Relaxed structures from a DFT study of Se on As's site in In3AlAs4 (P-43m)

They can include metastable forms and reference structures, such as a clean host or a free molecule. Learned potentials proposed many of the starting structures, and made any amorphous part.

A periodic cell (Al6As23In18Se, charge -1), relaxed in r2SCAN+rVV10:
48
Lattice="-5.9727 -5.9727 5.9727 -5.9727 5.9727 5.9727 -5.9727 0 -11.9455" pbc="T T T"
As -7.432 1.438 -7.413
Al -11.939 -5.917 -5.967
In -8.955 -3.002 -5.995
Al -11.942 0.016 -5.955
Al -6.014 -0.005 -5.973
In -8.999 3.002 -6
As -7.424 -1.436 -4.55
Se -10.444 -4.645 -4.483
As -10.509 1.428 -4.525
As -4.529 1.391 -4.546
In -11.96 -3 -2.996
In -8.936 -0.019 -2.963
In -2.939 0.002 -2.975
In -11.983 3.003 -3.013
As -10.518 -1.441 -1.454
As -13.38 1.421 -1.454
As -10.649 4.599 -1.479
As -7.356 -4.363 -1.411
As -4.518 -1.404 -1.444
As -7.397 1.434 -1.438
In -9.016 3.044 -0.066
In -8.98 -2.952 0.03
Al -11.931 -0.01 -0.038
Al -5.993 -0.01 -0.019
As -13.389 -1.401 1.293
As -1.437 -1.401 1.397
As -10.494 1.411 1.406
As -4.557 1.424 1.437
As -7.414 4.548 1.414
As -7.41 -1.407 1.455
In -11.972 -2.97 2.9
In -11.891 3.028 2.938
In -5.954 -2.986 2.959
In -8.963 0.004 3.017
In -2.992 -0.011 2.987
In -6.003 2.997 2.976
In -14.109 -0.788 3.788
As -10.545 -1.429 4.524
As -4.583 4.568 4.54
As -7.379 -4.5 4.551
As -4.556 -1.439 4.558
As -7.4 1.441 4.562
Al -11.997 0.037 5.921
In -8.994 -2.981 5.953
In -8.973 2.991 5.971
As -7.4 -1.449 7.386
As -10.503 1.409 7.398
In -8.958 -0.015 8.96

A periodic cell (Al6As23In18Se, charge +1), relaxed in r2SCAN+rVV10:
48
Lattice="-5.9727 -5.9727 5.9727 -5.9727 5.9727 5.9727 -5.9727 0 -11.9455" pbc="T T T"
As -7.378 -1.414 -10.508
As -7.395 1.413 -7.405
In -8.862 -2.914 -6.049
Al -11.924 0.022 -5.969
Al -5.94 0.018 -5.961
In -8.949 2.983 -5.978
Se -10.496 -4.528 -4.534
As -7.368 -1.416 -4.525
As -10.493 1.434 -4.536
As -4.519 1.436 -4.528
In -8.93 0.021 -2.986
In -2.962 0.002 -2.977
In -11.928 2.989 -2.991
In -12.008 -2.898 -2.906
As -16.466 -1.408 -1.419
As -10.469 -1.413 -1.417
As -4.52 -1.413 -1.422
As -13.357 1.411 -1.446
As -7.377 1.443 -1.433
As -10.51 4.548 -1.428
In -8.937 -2.991 0.02
Al -11.911 0.021 0.011
Al -5.954 0.012 0.004
In -8.925 2.997 -0.001
As -13.349 -1.43 1.407
As -7.385 -1.417 1.426
As -10.483 1.446 1.431
As -4.536 1.447 1.444
As -7.381 4.563 1.428
In -11.919 -2.973 2.994
In -5.963 -2.983 2.969
In -14.845 -0.065 3.043
In -8.937 0.005 2.985
In -2.988 -0.003 2.974
In -11.9 2.996 2.989
In -5.966 3.01 2.994
As -7.381 -4.517 4.545
As -10.5 -1.409 4.544
As -4.547 -1.432 4.546
As -7.38 1.437 4.539
As -13.351 1.456 4.54
In -8.965 -2.992 5.962
Al -11.922 0.015 5.976
In -8.927 2.999 5.96
Al -5.981 5.972 5.953
As -7.389 -1.431 7.375
As -10.487 1.453 7.396
In -8.958 -0.002 8.935

A periodic cell (Al12As47In36Se, charge +1), relaxed in r2SCAN+rVV10:
96
Lattice="5.9727 11.9455 5.9727 5.9727 5.9727 -11.9455 -5.9727 11.9455 -5.9727" pbc="T T T"
Se 1.432 19.356 -16.485
In 2.991 11.954 -14.924
As 1.416 16.489 -13.374
Al 0.001 11.939 -11.939
In -2.981 14.938 -11.947
In 2.996 14.933 -11.934
Al 0.011 17.919 -11.924
Al 5.986 17.91 -11.93
In 2.991 20.905 -11.918
Al 5.976 23.88 -11.94
As 4.534 10.524 -10.529
As 1.424 13.38 -10.517
As -1.431 16.496 -10.509
As 4.54 16.501 -10.507
As 1.427 19.354 -10.508
As 4.544 22.471 -10.504
In -0.003 8.965 -8.951
In 8.963 11.986 -8.953
In 0.009 14.942 -8.952
In 5.976 14.942 -8.952
In 8.962 17.924 -8.953
In 5.973 20.905 -8.95
In 2.987 23.903 -8.951
In 5.971 26.862 -8.961
In 5.898 9.039 -8.878
In 2.989 11.967 -8.947
In 2.989 17.928 -8.946
As 4.547 7.384 -7.392
As 1.435 10.524 -7.403
As 7.433 10.532 -7.393
As -1.421 13.357 -7.397
As 4.56 13.379 -7.394
As 1.433 16.496 -7.392
As 7.407 16.501 -7.399
As 4.551 19.349 -7.39
As 1.434 22.468 -7.4
As 7.405 22.472 -7.403
As 4.551 25.322 -7.39
Al 0.004 5.966 -5.968
In 2.992 8.968 -5.963
Al 0.02 11.946 -5.96
Al 5.98 11.949 -5.961
In 2.997 14.936 -5.971
In 8.965 14.941 -5.973
In -2.907 15.01 -6.044
Al 0.009 17.922 -5.962
Al 5.972 17.913 -5.967
Al 11.923 17.892 -5.992
In 2.988 20.905 -5.972
In 8.944 20.901 -5.973
As -1.429 10.515 -4.556
As 1.427 7.407 -4.547
As 4.551 10.523 -4.538
As 1.438 13.38 -4.545
As 7.408 13.387 -4.544
As -1.422 16.504 -4.51
As 4.543 16.496 -4.537
As 10.521 16.504 -4.527
As 1.428 19.359 -4.536
As 7.389 19.356 -4.544
As 4.54 22.467 -4.538
In 2.996 5.993 -2.981
In 0.011 8.96 -2.975
In 5.974 8.963 -2.974
In 2.997 11.956 -2.981
In 0.028 14.932 -2.98
In 5.972 14.933 -2.983
In 2.993 17.93 -2.983
In 8.942 17.928 -2.989
In -0.001 20.914 -2.979
In 2.981 23.901 -3
In -2.91 11.883 -2.909
As 1.415 4.551 -1.436
As -1.421 7.406 -1.42
As 4.551 7.406 -1.412
As 1.436 10.529 -1.431
As -1.408 13.398 -1.408
As 4.554 13.377 -1.421
As 1.44 16.499 -1.427
As 7.405 16.495 -1.43
As 4.555 19.35 -1.42
As -1.413 19.356 -1.412
As 1.443 22.477 -1.422
Al 0.01 5.983 0.011
In 2.992 8.969 0.004
Al 5.977 11.941 0.002
In 2.993 14.932 0.002
In 2.982 20.889 -0.001
As 1.428 7.418 1.428
As 4.545 10.528 1.436
As 1.431 13.386 1.433
As 7.4 13.383 1.418
As 4.541 16.498 1.435
As 1.426 19.344 1.427
In 5.971 14.927 2.974
As 4.555 13.386 4.557

A periodic cell (Al6As23In18Se, charge +1), relaxed in HSE06:
48
Lattice="-5.9727 -5.9727 5.9727 -5.9727 5.9727 5.9727 -5.9727 0 -11.9455" pbc="T T T"
As -7.404 1.401 -7.4
In -8.88 -2.934 -6.042
Al -11.937 0.001 -5.964
Al -5.954 0.001 -5.955
In -8.963 2.968 -5.971
Se -10.502 -4.55 -4.532
As -7.385 -1.437 -4.52
As -10.502 1.415 -4.532
As -4.53 1.424 -4.523
As -13.365 4.538 -4.526
In -8.942 0.001 -2.978
In -2.973 -0.017 -2.976
In -11.934 2.973 -2.99
In -5.963 2.983 -2.978
In -12.012 -2.928 -2.914
As -16.472 -1.432 -1.421
As -10.486 -1.435 -1.419
As -4.531 -1.434 -1.421
As -13.366 1.4 -1.44
As -7.393 1.429 -1.429
As -10.521 4.534 -1.427
In -8.952 -3.002 0.021
Al -11.921 0.002 0.012
Al -5.969 -0.008 0.006
In -8.941 2.983 0.003
As -13.365 -1.445 1.411
As -7.395 -1.442 1.435
As -10.488 1.426 1.437
As -4.547 1.426 1.447
As -7.394 4.542 1.434
In -5.967 -3.007 2.972
In -8.94 -0.014 2.994
In -2.996 -0.014 2.983
In -11.91 2.977 2.989
In -5.976 2.988 2.995
In -14.847 -0.081 3.058
As -7.394 -4.54 4.547
As -10.506 -1.435 4.542
As -4.554 -1.448 4.544
As -13.358 1.445 4.549
As -7.392 1.424 4.547
In -8.977 -3.01 5.971
Al -11.931 -0.009 5.976
In -8.944 2.983 5.967
Al -5.997 5.941 5.95
As -7.405 -1.448 7.386
As -10.497 1.428 7.398
In -8.961 -0.014 8.946

A periodic cell (Al6As23In18Se, net moment 1 μB), relaxed in HSE06:
48
Lattice="-5.9727 -5.9727 5.9727 -5.9727 5.9727 5.9727 -5.9727 0 -11.9455" pbc="T T T"
In -8.947 -0.012 -8.954
As -7.386 1.434 -7.412
As -10.504 4.528 -7.409
In -8.89 -2.931 -6.038
Al -11.952 -0.003 -5.958
Al -5.967 0.011 -5.961
In -8.957 2.975 -5.978
Se -10.483 -4.588 -4.556
As -7.39 -1.436 -4.523
As -10.507 1.411 -4.538
As -4.525 1.418 -4.525
As -13.364 4.532 -4.538
In -11.951 -2.904 -2.951
In -8.962 -0.02 -2.975
In -2.965 -0.014 -2.976
In -11.938 2.973 -2.989
In -5.955 2.973 -2.97
As -10.496 -1.42 -1.376
As -4.529 -1.427 -1.414
As -13.366 1.407 -1.434
As -7.402 1.42 -1.434
As -10.526 4.536 -1.42
In -8.949 -3.003 0.026
Al -11.93 0.006 0.025
Al -5.971 0 -0.001
In -8.938 2.99 -0.004
As -13.347 -1.463 1.416
As -7.403 -1.425 1.438
As -10.505 1.448 1.437
As -4.536 1.403 1.433
As -7.389 4.529 1.437
In -5.984 -2.995 2.984
In -14.842 -0.105 3.046
In -8.964 0.003 2.988
In -11.911 2.99 3.002
In -5.957 2.962 2.983
As -4.551 -1.439 4.545
As -13.363 1.435 4.547
As -7.397 1.42 4.542
As -7.384 -4.552 4.563
As -10.507 -1.435 4.551
Al -5.973 5.919 5.943
In -8.97 -3.016 5.975
Al -11.942 -0.008 5.981
In -8.945 2.975 5.969
As -7.427 -1.434 7.398
As -10.52 1.445 7.405
In -8.973 0.006 8.947

A periodic cell (Al6As23In18Se, charge -1), relaxed in HSE06:
48
Lattice="-5.9727 -5.9727 5.9727 -5.9727 5.9727 5.9727 -5.9727 0 -11.9455" pbc="T T T"
As -7.425 1.438 -7.42
Al -11.942 -5.905 -5.97
In -8.964 -3.001 -5.998
Al -11.94 0.019 -5.956
Al -6.016 -0.009 -5.971
In -8.99 3 -5.998
As -4.535 1.399 -4.55
Se -10.447 -4.638 -4.484
As -7.434 -1.444 -4.549
As -10.505 1.433 -4.523
In -11.96 -2.998 -3.002
In -8.938 -0.018 -2.966
In -2.951 -0.001 -2.989
In -11.982 3.002 -3.01
As -10.514 -1.448 -1.46
As -10.649 4.589 -1.47
As -7.356 -4.369 -1.409
As -4.512 -1.409 -1.443
As -13.385 1.422 -1.449
As -7.4 1.439 -1.44
In -9.013 3.041 -0.06
In -8.976 -2.954 0.029
Al -11.928 -0.012 -0.038
Al -5.995 -0.012 -0.024
As -13.383 -1.407 1.295
As -1.431 -1.398 1.397
As -10.496 1.413 1.413
As -4.559 1.426 1.431
As -7.412 4.538 1.419
As -7.407 -1.41 1.459
In -11.97 -2.964 2.91
In -11.896 3.028 2.944
In -5.956 -2.988 2.964
In -8.966 0.001 3.014
In -2.989 -0.002 2.978
In -5.992 2.999 2.981
In -14.114 -0.792 3.785
As -7.397 -4.508 4.538
As -10.537 -1.434 4.529
As -4.551 -1.429 4.547
As -7.399 1.439 4.554
Al -11.997 0.029 5.922
In -8.986 -2.982 5.959
In -8.967 2.989 5.973
As -7.404 -1.439 7.392
As -10.505 1.415 7.399
In -8.966 -0.006 8.961
As -10.55 -1.401 10.522

A periodic cell (Al6As23In18Se, charge +1), relaxed in DD-RSH-CAM:
48
Lattice="-5.9727 -5.9727 5.9727 -5.9727 5.9727 5.9727 -5.9727 0 -11.9455" pbc="T T T"
As -7.4 1.397 -7.399
In -8.884 -2.939 -6.037
Al -11.936 0.001 -5.964
Al -5.955 0 -5.954
In -8.962 2.967 -5.973
Se -10.504 -4.552 -4.534
As -7.383 -1.436 -4.523
As -10.504 1.413 -4.534
As -4.533 1.421 -4.524
As -13.36 4.542 -4.527
In -8.941 0.001 -2.978
In -2.972 -0.017 -2.974
In -11.935 2.972 -2.989
In -5.965 2.984 -2.979
In -12.008 -2.933 -2.918
As -16.474 -1.427 -1.417
As -10.489 -1.434 -1.418
As -4.534 -1.431 -1.418
As -13.365 1.396 -1.435
As -7.39 1.426 -1.426
As -10.525 4.539 -1.427
In -8.953 -3.003 0.021
Al -11.92 0.002 0.011
Al -5.969 -0.007 0.006
In -8.942 2.984 0.001
As -13.364 -1.441 1.407
As -7.392 -1.44 1.432
As -10.49 1.423 1.433
As -4.551 1.423 1.445
As -7.391 4.545 1.43
In -5.967 -3.007 2.972
In -8.94 -0.014 2.995
In -2.998 -0.016 2.984
In -11.909 2.976 2.989
In -5.976 2.99 2.996
In -14.851 -0.077 3.053
As -10.509 -1.432 4.545
As -4.558 -1.447 4.549
As -7.39 -4.542 4.552
As -13.356 1.442 4.551
As -7.388 1.421 4.551
In -8.978 -3.01 5.971
Al -11.932 -0.008 5.975
In -8.942 2.985 5.968
Al -5.995 5.944 5.953
As -7.401 -1.447 7.382
As -10.499 1.425 7.394
In -8.96 -0.015 8.945

A periodic cell (Al6As23In18Se, net moment 1 μB), relaxed in DD-RSH-CAM:
48
Lattice="-5.9727 -5.9727 5.9727 -5.9727 5.9727 5.9727 -5.9727 0 -11.9455" pbc="T T T"
In -8.948 -0.016 -8.952
As -7.379 1.431 -7.414
As -10.509 4.536 -7.404
In -8.891 -2.927 -6.035
Al -11.947 -0.003 -5.958
Al -5.966 0.009 -5.96
In -8.956 2.976 -5.982
Se -10.486 -4.579 -4.548
As -7.382 -1.436 -4.524
As -10.507 1.41 -4.539
As -4.531 1.419 -4.525
As -13.362 4.535 -4.54
In -11.957 -2.901 -2.951
In -8.959 -0.024 -2.977
In -2.963 -0.01 -2.976
In -11.94 2.975 -2.989
In -5.957 2.978 -2.967
As -10.496 -1.426 -1.379
As -4.531 -1.423 -1.413
As -13.367 1.404 -1.43
As -7.402 1.419 -1.432
As -10.532 4.538 -1.418
In -8.945 -3.006 0.029
Al -11.931 -0.001 0.018
Al -5.971 0.004 -0.002
In -8.937 2.993 -0.003
As -13.347 -1.459 1.411
As -7.399 -1.42 1.435
As -10.509 1.443 1.427
As -4.539 1.402 1.435
As -7.384 4.533 1.437
In -5.985 -2.999 2.98
In -14.847 -0.108 3.045
In -8.964 0.007 2.987
In -11.908 2.988 3.002
In -5.959 2.962 2.986
As -4.557 -1.44 4.546
As -13.363 1.432 4.544
As -7.394 1.417 4.546
As -7.377 -4.555 4.568
As -10.508 -1.43 4.554
In -8.972 -3.021 5.973
Al -11.944 -0.006 5.979
In -8.947 2.974 5.968
Al -5.97 5.924 5.954
As -7.421 -1.436 7.389
As -10.52 1.438 7.402
In -8.969 0 8.947

A periodic cell (Al6As23In18Se, charge -1), relaxed in DD-RSH-CAM:
48
Lattice="-5.9727 -5.9727 5.9727 -5.9727 5.9727 5.9727 -5.9727 0 -11.9455" pbc="T T T"
As -7.42 1.439 -7.418
Al -11.933 -5.897 -5.961
In -8.973 -3.01 -5.99
Al -11.939 0.019 -5.955
Al -6.018 -0.008 -5.971
In -8.994 2.999 -6
As -7.434 -1.444 -4.555
As -4.537 1.393 -4.551
Se -10.429 -4.661 -4.467
As -10.506 1.428 -4.523
In -11.951 -3.007 -3.011
In -8.936 -0.022 -2.964
In -2.948 -0.002 -2.987
In -11.984 3.001 -3.013
As -10.521 -1.448 -1.459
As -10.653 4.6 -1.477
As -7.357 -4.367 -1.41
As -4.515 -1.408 -1.439
As -13.383 1.422 -1.444
As -7.398 1.439 -1.438
In -9.018 3.044 -0.063
In -8.981 -2.952 0.032
Al -11.928 -0.011 -0.039
Al -5.996 -0.013 -0.025
As -13.389 -1.398 1.29
As -1.426 -1.39 1.394
As -10.496 1.408 1.41
As -4.562 1.421 1.428
As -7.41 4.54 1.412
As -7.404 -1.408 1.456
In -11.973 -2.962 2.904
In -11.893 3.029 2.938
In -5.954 -2.988 2.965
In -8.966 -0.001 3.016
In -2.989 -0.002 2.98
In -5.99 2.999 2.981
In -14.125 -0.779 3.774
As -7.392 -4.51 4.544
As -10.546 -1.432 4.531
As -4.553 -1.428 4.552
As -7.396 1.437 4.557
Al -11.999 0.034 5.921
In -8.987 -2.982 5.96
In -8.965 2.989 5.976
As -7.4 -1.439 7.39
As -10.507 1.411 7.397
In -8.964 -0.007 8.962
As -10.554 -1.394 10.526
